DFT results

With DD-RSH-CAM, we obtain for magnesium at an interstitial site in Al7BN8 (space group Cm) (ordered phase of the alloy) (remark: a lower state may be missing; the carriers may be the host's own; a further charge may be stable; this method missed its lab check) a highest stable charge of 2 e.
Calculations on the fcc Cu(111) / D023 Al3Zr(114) junction (listed from the bottom up, matched at 22:2 surface cells, strained by up to 2.1%, each crystal's close-packed rows turned from the last one's by 7°) with LAK + Landauer transport (remark: the same calculation in r2SCAN missed its lab check on sharp joins of pure metals; an idealized interface) yield a specific resistance of 1.74 fΩ m², a mean electron reflection probability (incident from the lower Cu) of 74.6 %, a mean electron reflection probability (incident from the upper Al3Zr) of 24.1 % and a Landauer conductance per area of 0.2841 ×10¹⁵ S/m².
Calculations on aqueous [Mn(NO3)(OH)(H2O)4] (octahedral, sextet, ligand bound by 1 O; ligand, in any protonation state: nitrate) with ωB97M-V/SMD//B3LYP-D4 with 12 explicit outer waters yield a total intrinsic atomic orbital charge on the outer waters of -0.03 e.
With LAK on r2SCAN geometries, we obtain for an In atom (bonded to 5 O; 3.97 Å from the defect) at an O vacancy (charge +2; the missing O was bonded to 1 In, 1 Ga and 1 Zn; nearest metals Ga at 2.2 Å, In at 2.3 Å, Zn at 2.3 Å, Zn at 2.7 Å and Zn at 3.2 Å) in amorphous InGaZnO4 (cooled at 3 K/ps) (remark: such values missed their lab check, which had only other elements; a learned potential made the glass) a quadrupole coupling C_Q of ¹¹⁵In of -155 MHz.
With r2SCAN ΔSCF, we obtain for an O atom (neighbours In at 2.05 Å (which has 5 O), In at 2.15 Å (5 O), In at 2.31 Å (6 O), In at 2.54 Å (6 O); 2.59 Å from the defect) at an O vacancy (charge +2; the missing O was bonded to 3 In and 1 Zn; nearest metals In at 2.4 Å, In at 2.5 Å, Zn at 2.7 Å, In at 2.9 Å and Zn at 3.1 Å) in amorphous 5:1:6 indium-gallium-zinc oxide (remark: not checked against measurements; a learned potential made the glass; without the cell's charged background, about 0.2 eV higher per unit of positive charge) a core-level O 1s binding-energy shift (relative to its element's mean in the defect-free film) of 0.46 eV.
Calculations on Al(CH3)3 on Al-terminated gamma-TiAl(110) with rev-vdW-DF2 (remark: some starts fell apart, so it may be short-lived) yield a zero-point energy change on adsorption of 0.02 eV, a net Bader charge on the adsorbate of -0.82 e, a work function change on adsorption (one adsorbate per 1.37 nm²) of -0.17 eV and a highest harmonic wavenumber of the adsorbate of 3011 cm-1.
Calculations on the Σ85 (920)[001] symmetric tilt grain boundary in fcc Rh with PBEsol + Landauer transport (remark: the same calculation in r2SCAN missed its lab check) yield a specific resistance of 0.378 fΩ m², a mean electron reflection probability of 47.1 % and a Landauer conductance per area of 1.246 ×10¹⁵ S/m².
Calculations on inward N diffusion at Ru(0001) (initial state: most stable surface site, final state: most stable subsurface site down to 2.15 Å, moving atom: the most weakly adsorbed of 6 N per cell (10.5 nm⁻²), others remain adsorbed) with r2SCAN+rVV10 + harmonic transition-state theory on rescaled rev-vdW-DF2 geometries and vibrations (remark: not checked against measurements; metastable, as a structure with two adatoms bonded lies lower) yield a log10 of the rate constant in s⁻¹ (200 °C) of -6.9, a log10 of the rate constant in s⁻¹ (300 °C) of -3.5 and a log10 of the rate constant in s⁻¹ (400 °C) of -1.0.
Calculations on wurtzite ZnO with Sr on 4.17% of the cation sites (stress-free, one quasi-random Zn46Sr2O48 cell) with r2SCAN+rVV10 (remark: not checked against measurements) yield a longitudinal sound speed along c at open circuit of 6.31 km/s.
Calculations on the reaction Al-N + HCl → Al-Cl + H-N of one molecule with one Al-N bond in amorphous AlN network (at one 1.9 Å bond picked as typical, with the attacked Al bonded to 4 N, and the leaving N to 4 Al at angles of 112°, 116° and 121° to the bond, in the product) with r2SCAN+rVV10 (remark: a learned potential made the glass; other bonds change too; the molecule falls apart with no barrier; the attacked bond doesn't fully break) yield a distance from the attacked Al to the leaving N of 1.90 Å, a distance from the attacked Al to the molecule's Cl of 2.69 Å, a distance from the molecule's Cl to the transferred H of 2.21 Å and a distance from the leaving N to the transferred H of 1.03 Å.
With HSE06 on r2SCAN geometries, we obtain for In-substituted SiGe (F-43m, Ge-site dopant fraction 6.25%, dopant concentration 1.5×10²¹ cm⁻³) (neutral dopants arranged periodically in an ordered alloy, fixed undoped r2SCAN cell, without spin-orbit interaction) (remark: not checked against measurements) a shift of the valence band edge on doping (aligned at the host's cores) of 0.259 eV, a spectral weight kept by the valence band edge of 89 %, a share of the valence band edge on In of 7.9 %, a shift of the conduction band edge on doping (aligned at the host's cores) of 0.089 eV, a spectral weight kept by the conduction band edge of 97 % and a share of the conduction band edge on In of 3.1 %.
Calculations on C on Si's site next to C on Si's site in beta-Si3N4 (space group P63/m) (charge +1, Cs symmetry, local vibrational mode: the 2nd highest of 5) with r2SCAN yield an isotope shift of the harmonic wavenumber (¹³C in place of ¹²C at both of the defect's C) of -27.4 cm-1.
Calculations on a random distribution of Al on the Cu sublattice of copper (space group Fm-3m) (c = 12.0/100 per lattice site) with PBEsol yield a density of states at the Fermi level of 0.30 states/(eV atom).
Calculations on an O atom (bonded to 1 In, 2 Ga and 1 Zn; 3.11 Å from the defect) at interstitial H (charge -1; as a hydroxyl; nearest metals Ga at 2.3 Å, Zn at 2.6 Å, Ga at 2.7 Å, Zn at 2.9 Å and Zn at 3.3 Å) in amorphous 1:3:2 indium-gallium-zinc oxide with HSE06 on r2SCAN geometries (remark: such values missed their lab check; a learned potential made the glass; metals trap two of the electrons, and in HSE06 such forms are almost never as stable as charge +1) yield a quadrupole coupling C_Q of ¹⁷O of 2.79 MHz.
With r2SCAN+rVV10, we obtain for a C atom (in a molecule with no bond to the surface; bonded to 3 H and C; one of 2 alike) of intact adsorbed iPrOH on hydroxyl-covered (0001) face of alpha-Al2O3 bearing 15.3 bridged OH groups per square nanometre (θ = 0.73 nm⁻²) a bond length C-H of 1.09 Å, a bond length C-C of 1.52 Å and a height above the adsorbate-free surface's top heavy atom of 3.3 Å.
With optB88-vdW//rev-vdW-DF2, we obtain for CH3CH2CHC on the Si-terminated (110) surface of Mo3Si (remark: the same calculation in rev-vdW-DF2 missed its lab check) a formation energy (against CH4(g) and H2(g)) of 3.12 eV.
Calculations on Ge–F bond cleavage in Ge(OH)3-F by OH⁻ in aqueous solution (3 additional explicit H₂O, etchant at 1 mol L⁻¹, associative reaction path) with r2SCAN-D4/SMD//B3LYP-D4 (remark: this method missed its lab check; the change with temperature is unreliable) yield a log10 of the Eyring rate per bond in s⁻¹ (80 °C, 1 mol/L of etchant) of 9.5.
With ωB97M-V without VV10//ωB97X-D3(BJ), we obtain for gaseous TaO2H (name: hydridodioxotantalum) a dipole moment of 6.31 D.
Calculations on the gas-phase reaction [InCl2(OAc)]2 → 2 InCl2(OAc) with a collision-limit estimate on CCSD(T)//PBE0-D3(BJ) (remark: not checked against measurements) yield a log10 of an upper bound on the high-pressure rate constant in s⁻¹ (200 °C) of 7.7, a log10 of an upper bound on the high-pressure rate constant in s⁻¹ (300 °C) of 9.7 and a log10 of an upper bound on the high-pressure rate constant in s⁻¹ (400 °C) of 11.1.
With r2SCAN with HSE06 band edges, we obtain for nickel at an interstitial site in α-aluminium fluoride (remark: a lower state may be missing; a further charge may be stable) a highest stable charge of 2 e and a lowest stable charge of -2 e.
Calculations on single Sb atom on unsupported 1H-phase MoTe2 monolayer with one substitutional O at an upper-face Te site with r2SCAN+rVV10 (remark: this method missed its lab check) yield a binding energy (at its deepest site, against the free atom, positive if bound) of 0.53 eV, an energy relative to the free atom (at the transition state for passing through) of 1.88 eV, an energy relative to bulk Sb (at its deepest site) of 2.26 eV, an energy relative to bulk Sb (at the transition state for passing through) of 4.67 eV, an energy relative to an adatom on the pristine sheet (at its deepest site) of -0.12 eV and an energy relative to an adatom on the pristine sheet (at the transition state for passing through) of 2.29 eV.
With transition-state theory on r2SCAN+rVV10, we obtain for the etch step (*Si)(*SiH)2Si(OH) + HF(g) → (*Si)(*SiH)SiF(OH) + *SiH2 (HF breaking the Si-Si chain bond) on slab of Si(110) whose top-layer atoms are each capped with one H (cell area 1.25 nm²) (remark: this method missed its lab check on barriers) a log10 of the rate of crossing the barrier in s⁻¹ (from the gas at 1 Torr, per free site, 25 °C) of -19.7, a log10 of the rate of crossing the barrier in s⁻¹ (from the gas at 1 Torr, per free site, 250 °C) of -10.1, a log10 of the rate of crossing the barrier in s⁻¹ (from the gas at 1 Torr, per free site, 600 °C) of -4.9, a log10 of the rate constant of crossing the barrier in s⁻¹ (from the adsorbed state, 25 °C) of -17.2, a log10 of the rate constant of crossing the barrier in s⁻¹ (from the adsorbed state, 250 °C) of -4.7 and a log10 of the rate constant of crossing the barrier in s⁻¹ (from the adsorbed state, 600 °C) of 1.9.
Calculations on K adsorbed on free-standing single-layer h-BN with rev-vdW-DF2 (remark: a further charge may be stable) yield a most stable charge with Fermi level in mid gap of 1 e.
With PBEsol, we obtain for polar o-ZrO2 with 6.25% of the cations replaced by Ga and 1.56% of the O sites left vacant as compensation (one Zr30Ga2O63 quasi-random supercell as a single-domain (001) film, equibiaxial strain of +3%, Voigt axes set with 1 on the long axis and 3 on the polarization vector counted from the fluorite structure) (remark: not checked against measurements; the polar phase is strongly distorted) an elastic constant C11 of 164 GPa, an elastic constant C22 of 309 GPa, an elastic constant C33 of 319 GPa, an elastic constant C23 of 104 GPa, an elastic constant C13 of 61 GPa and an elastic constant C12 of 33 GPa.
With LC-ωPBE-D3(BJ)/SMD//B3LYP-D4, we obtain for aqueous Si–O hydrolysis (cluster: Si(OH)2F-OSi(OH)3, model for: SiO2, reagent: H2O, assisting species: H3PO4) (3 additional explicit H₂O, etchant at 1 mol L⁻¹, associative reaction path) (remark: this method missed its lab check; in ωB97M-V/SMD it lies below a neighboring minimum, so is no barrier from that side) a Gibbs energy of the second transition state relative to the separated reactants (2 H transfers, 25 °C) of 44.0 kJ/mol and a Gibbs energy of the third transition state relative to the separated reactants (Si-O breaks, 25 °C) of 50.9 kJ/mol.
Calculations on CH4 adsorbed on the clean Co(0001) surface (associative (non-dissociative) adsorption at 1.19 nm⁻²) with rev-vdW-DF2 (remark: the same calculation in r2SCAN+rVV10 missed its lab check) yield an adsorption energy (negative if bound) of -0.12 eV.
Calculations on a shorted thin-film capacitor of wurtzite-structured Al0.67Sc0.33N(0001) with Al-terminated RuAl(001) as top and bottom electrodes (8 cation layers thick, ordered alloy with zigzag minority-cation chains, CsCl-type RuAl strained to match the film, abrupt interfaces, single domain) with PBEsol on r2SCAN+rVV10 geometries (remark: the same calculation in HSE06 missed its lab check; the electrode is strained by up to 5.5%) yield an electron barrier (interface that the polarization points away from) of 0.54 eV, an electron barrier (interface that the polarization points toward) of 0.61 eV, a hole barrier (interface that the polarization points away from) of 2.27 eV and a hole barrier (interface that the polarization points toward) of 2.21 eV.
With DLPNO-CCSD(T)/CBS//B3LYP-D4 plus ωB97M-V/SMD solvation, we obtain for the aqueous cleavage of the Al-N bond of [Al(OH)3-NH2]⁻ (a cluster model of AlN in an alkali) by HF2⁻ (3 further explicit waters, etchant at 1 mol/L, a path on which the metal first binds the new group) (remark: this method missed its lab check; the change with temperature is unreliable; continuum solvation is poor at so high a charge; the metal has fewer neighbors than in many solids, so may react far more easily than its film; the metal may hold too few waters; ωB97M-V's barriers on metals are below measured ones) a log10 of the Eyring rate per bond in s⁻¹ (80 °C, 1 mol/L of etchant) of 10.6.
Calculations on manganese incorporated on the magnesium sublattice in B1 magnesia (charge-neutral, N↑ − N↓ = 5) with r2SCAN yield a displacement of Mn from the lattice site of 0.00 Å.
Calculations on a shorted capacitor of polar (Pca21) Hf0.5Zr0.5O2 (001) between W(110) electrodes (8 cation planes thick, ordered alloy, bcc W strained to fit the film, abrupt single-domain model, polarization counted from cubic fluorite, with Nb in place of all the outermost cations and 1/2 O added for each outermost cation at its top interface, polarized toward the top interface, at the interface that the polarization points away from) with r2SCAN+rVV10 (remark: not checked against measurements) yield an areal density of contacts from the film's Hf to the electrode's W of 15.1 per nm², a shortest length of contacts from the film's Hf to the electrode's W of 2.94 Å and a mean length of contacts from the film's Hf to the electrode's W of 3.52 Å.
With r2SCAN+rVV10, we obtain for a surface Co atom (bonded to 7 Si, and to Zn of the adsorbate; 0.6 Å below the adsorbate-free surface's top heavy atom) beside reacted ZnMe2 (split into CH3Zn (on Co) and CH3 (on Si)) on CoSi2(111) without adsorbates, its outer trilayer consisting of one Co plane between two Si planes (θ = 0.91 nm⁻²) (remark: other products may be lower) a shortest bond length Co-Si of 2.26 Å, a longest bond length Co-Si of 2.34 Å and a bond length Co-Zn (to the adsorbate) of 2.36 Å.
With ωB97M-V//ωB97X-D3(BJ), we obtain for the gas-phase dissociation MgCl(OEt)⁻ → Mg(OEt)⁻ + Cl (remark: not checked against measurements) a dissociation energy at 0 K of 4.20 eV.